{"formula": "glassy Ga2O3", "case": "O atom (bonded to 3 Ga; 2.69 Å from the defect) at an O vacancy holding two H (charge 0; as two H on metals; the missing O was bonded to 3 Ga; nearest metals Ga at 1.6 Å, Ga at 2.0 Å, Ga at 2.1 Å, Ga at 3.0 Å and Ga at 3.6 Å)", "xc": "LAK on r²SCAN geometries", "remark": "such values missed their lab check; a learned potential made the glass", "¹⁷O quadrupole coupling constant (C_Q) [MHz]": 4.39}
{"formula": "amorphous LaAlO3", "case": "reaction Al-O + HF → Al-F + H-O of one molecule with one Al-O bond, at one 1.76 Å bond picked for a low transition state, with the attacked Al bonded to 4 O, and the leaving O to 1 Al and 3 La at angles of 84°, 123° and 131° to the bond", "xc": "PBE0-D3(BJ) on r²SCAN+rVV10 geometries", "remark": "the same calculation in r2SCAN+rVV10 missed its lab check on reaction energies; a learned potential made the glass; other bonds change too; the search is unsure in glasses with a metal; the molecule falls apart with no barrier; the attacked bond doesn't fully break", "energy of the product minus that of the free molecule plus the empty glass [eV]": -1.86}
{"formula": "gaseous CoCp(NCMe)", "case": "name: (acetonitrile)(cyclopentadienyl)cobalt", "xc": "B2GP-PLYP-D3(BJ)//ωB97X-D3(BJ)", "remark": "the singlet is spin-contaminated, so the true gap may differ much; a ground state's spin is unsure; spin-contaminated", "E(singlet) − E(triplet) [eV]": -0.28}
{"formula": "(101) surface of α-cristobalite SiO2 with a single-silanol density of 4.9 nm⁻²", "case": "surface O atom (bonded to 2 Si, and to La of the adsorbate; 1.7 Å below the adsorbate-free surface's top heavy atom) beside the adsorbed product of the step O-La(C5H5)2* + O3 → O-La(C5H5)(C5H5O3)* (earlier: LaCp3 binds at O-H and loses Cp as CpH), adsorbed at a surface density of 0.61 × 10¹⁴ per cm²", "xc": "PBEsol ΔSCF on r²SCAN+rVV10 geometries", "remark": "its lab check passed, but had no case like this; the product may have lower forms", "O 1s BE (vs. E_vac of the adsorbate-free surface, one-point calibration to experiment) [eV]": 538.37, "O 1s chemical shift referenced to the substrate's own O 1s line [eV]": 0.43}
{"formula": "4H-SiC", "case": "B incorporated on the C sublattice neighboring S incorporated on the C sublattice, 4H host, defect with charge +1 and Cs point-group symmetry", "xc": "RPBE at r²SCAN's lattice", "mean B–Si distance (defect B to 4 Si neighbours) [Å]": 1.902}
{"formula": "hydroxylated α-Al2O3(1-102) surface with 4.1 terminal and 4.1 bridging OH groups per nm²", "case": "O atom (in C5H7O2; bonded to C, and to Al of the surface; accepting an H bond from O; O-C 1.28 Å, O-surface Al 1.99 Å) of reacted acetylacetone (enol) (split into C5H7O2 (on Al) and H (on O)), adsorbed at a surface density of 0.82 × 10¹⁴ per cm²", "xc": "r²SCAN on r²SCAN+rVV10 geometries", "remark": "other products may be lower", "ground-state partial charge on O from Bader analysis [e]": -1.33, "Q_Bader of O (final state, incl. core-hole charge) [e]": -0.80, "adsorbate's uptake of Bader electrons in response to core ionisation (overstates the charge transfer)": 0.18}
{"formula": "gas-phase TS for protolytic formation of BBr2OC(CH3)(O) from BBr3 and CH3C(O)OH with release of HBr", "case": "on the singlet surface", "xc": "ωB97X-D3(BJ)", "imaginary-mode wavenumber (magnitude) [1/cm]": 344, "overall charge on the first reactant's atoms by Hirshfeld (stockholder) partitioning [e]": -0.13}
{"formula": "Y3Al5O12 garnet", "case": "Re incorporated on the Y sublattice", "xc": "DD-RSH-CAM", "nearest-neighbour Re–O distance, charge state +1 [Å]": 2.05, "distance of the Re atom from the lattice site, charge +1 [Å]": 0.06, "nearest-neighbour Re–O distance, charge state 0 [Å]": 2.13, "distance of the Re atom from the lattice site, charge 0 [Å]": 0.06, "nearest-neighbour Re–O distance, charge state -1 [Å]": 2.02, "distance of the Re atom from the lattice site, charge -1 [Å]": 0.86}
{"formula": "dimerized Ge(100)-(2×1) with one OH at the same end of every dimer in the row and one H at the opposite end", "case": "etch step (*Ge)2(*GeH)Ge(OH) + H2O(g) + H2O(g) → (*Ge)(*GeH)Ge(OH)2 + *GeH + H2O(g) (H2O breaking the Ge-Ge back bond, with a second H2O as the proton's relay), reacting Ge with initial Ge–O 1.80 Å and Ge–Ge 2.44, 2.45, 2.52 Å, 2.45 Å bond cleaved, 1.28 nm² supercell", "xc": "HSE06-D3(BJ)//r²SCAN+rVV10 with a ωB97M-V cluster correction", "remark": "not checked against measurements", "total adsorption energy of the two co-adsorbed reactants (negative for exothermic adsorption) [eV]": -1.31, "energy of the separated products relative to the separated reactants [eV]": 0.27, "ΔE (separated reactants → adsorbed products) [eV]": -0.21, "desorption energy of the gas-phase product [eV]": 0.48}
{"formula": "amorphous InGaZnO_x (In/Ga/Zn molar ratio 3/1/1)", "case": "O atom (bonded to 2 In and 1 Zn; 3.44 Å from the defect) at interstitial H (charge +1; as a hydroxyl; nearest metals Ga at 2.4 Å, In at 2.6 Å, In at 2.7 Å, Zn at 2.8 Å and In at 3.0 Å)", "xc": "r²SCAN", "remark": "such values missed their lab check; a learned potential made the glass", "¹⁷O quadrupole coupling constant (C_Q) [MHz]": 5.51, "asymmetry parameter η of the electric field gradient tensor": 0.50}
{"formula": "zinc-blende ZnS(110) with 1 ML of H2S (one per surface Zn), one-third dissociated into SH and H", "case": "band of the S-H stretch of SH bonded to Zn (one mode per cell) at the reacting site before the step S-H* + MoO2Cl2 → S-MoO2Cl* + HCl, A_cell = 1.2 nm²", "xc": "r²SCAN+rVV10", "remark": "not checked against measurements", "IR intensity per cell from the dynamic dipole normal to the surface [km/mol]": 0.0}
{"formula": "the gas-phase oxidative addition Ru(C6H6) + SiHCl3 → RuH(SiCl3)(C6H6)", "xc": "PBE0-D3(BJ)//ωB97X-D3(BJ) (ωB97X-V for some structures)", "remark": "the same calculation in ωB97M-V missed its lab check on transition metals' reaction enthalpies; an atom bridges the metal and another atom in the product", "H(products) − H(reactants) at 298 K [kJ mol⁻¹]": -250.8}
{"formula": "hexagonal MoTe2", "case": "Br incorporated on the Te sublattice", "xc": "r²SCAN+rVV10", "unpaired-electron count n_unp at a net charge of +1": 0.0, "unpaired-electron count n_unp at a net charge of 0": 1, "μ_Br in the PAW sphere at defect charge state q = 0 [μ_B]": 0.02}
{"formula": "extra Bi atom in porous organosilicate dielectric (SiCOH) with 2 CH3 : 3 Si", "case": "charge state +1, E_F at midgap, averaged over the lowest-energy site of each cell", "xc": "HSE06 on r²SCAN geometries", "remark": "not checked against measurements; the glass is a bond-switching model", "E_sol vs. isolated Bi atom [eV]": 0.51}
{"formula": "wurtzite GaN", "case": "F incorporated on the N sublattice neighboring Li incorporated on the Ga sublattice, charge 0, Cs symmetry, local vibrational mode: the 6th highest of 6, in a phonon gap", "xc": "r²SCAN", "remark": "its lab check passed, but had no case like this", "change in harmonic vibrational wavenumber on substituting ⁶Li for ⁷Li in the defect [1/cm]": 20.9}
{"formula": "Br-terminated Si(100)-(2×1) (one Br per dimer atom)", "case": "Cl atom (in Cl2MoO2; bonded to Mo; one of 2 alike) of reacted MoO2Cl2 (turned into BrCl2MoO2 (with Br from the slab, on Si)), adsorbed at a surface density of 0.85 × 10¹⁴ per cm²", "xc": "HSE06 ΔSCF on r²SCAN+rVV10 geometries", "remark": "its lab check passed, but had no case like this; other products may be lower; less sure, as electrons probably drifted into a level that the hole pulls down", "Cl 2p3/2 BE (vs. E_vac of the adsorbate-free surface, one-point calibration to experiment) [eV]": 203.64}